First-principles data

aluminum nitride (AlN), Al-on-N antisite, charge +3, spin 1/2, about C1 symmetry, nucleus: Al with 3 N at 1.83 to 1.87 Å and 1 Al at 2.54 Å, 2.54 Å from the atom with the most spin
functional: PBEsol on HSE06 geometries
remark: this charge is never the stable one; the isotropic part lacks core polarization
²⁷Al isotropic hyperfine coupling constant: 94.8 MHz
²⁷Al anisotropic hyperfine constant b (A∥ = a + 2b): 10.6 MHz

Cl at the symmetric (11-21)[1-100] tilt GB in Ru (hcp), occupying Ru lattice sites, 2.39 solutes per nm²
functional: LAK + Landauer transport
remark: the same calculation in r2SCAN missed its lab check on pure metals' clean boundaries
added area-specific resistance vs. the undoped boundary: 0.171 fΩ m²
specific resistance: 0.569 fΩ m²
1 − T̄ (T̄ = mean electron transmission probability): 47.2 %
area-normalized Landauer conductance: 0.8291 ×10¹⁵ S/m²

antipolar orthorhombic (Pbca) Hf0.5Zr0.5O2 with In on 6.25% of the cation sites and Ta on 6.25% of the cation sites, stress-free, one quasi-random Hf14Zr14In2Ta2O64 cell
functional: r²SCAN+rVV10
remark: not checked against measurements
smallest pseudocubic lattice constant: 5.007 Å
intermediate edge length of the pseudocubic cell: 5.064 Å
longest pseudocubic lattice parameter: 5.233 Å

gas-phase DI process e⁻ + Mo(OH)3 → 2e⁻ + Mo(OH)2⁺ + OH
functional: CCSD(T)//ωB97X-D3(BJ)
remark: not checked against measurements
minimum energy thermochemically required for the reaction at 0 K: 11.47 eV

formation of SiI2* and I* from SiI3* on the Co/Si-terminated CoSi(100) slab with O preadsorbed at an areal density of 7.7 nm⁻², supercell area of 1.17 nm²
functional: rev-vdW-DF2
remark: this method missed its lab check on clean surfaces' barriers; the surface itself rearranges; the layer rearranges into a lower form than its reference; the layer rearranges into a higher form than its reference, and a lower one may exist; the layer has a lower arrangement that the search missed; the saddle has no imaginary mode on a rigid slab
activation barrier for the back reaction starting from separately adsorbed products: 0.81 eV

HC3N → C2H + CN (gas phase), parent molecule: cyanoacetylene
functional: CCSD(T)//ωB97X-D3(BJ)
remark: not checked against measurements
BDE(0 K): 6.49 eV

gaseous MoOCl(NH2)⁻, doublet, anion of: amidochlorooxomolybdenum
functional: ωB97M-V//ωB97X-D3(BJ)
quartet–doublet electronic energy gap (EQ − ED): 0.30 eV

reaction IrCp(CO)2* → IrCp(CO)* + CO* on Ir(211)
functional: optB88-vdW//rev-vdW-DF2
remark: the same calculation in rev-vdW-DF2 missed its lab check; a pose with a barely broken bond is lower; it probably has a faster way to split
transition-state energy relative to the adsorbed reactant: 0.05 eV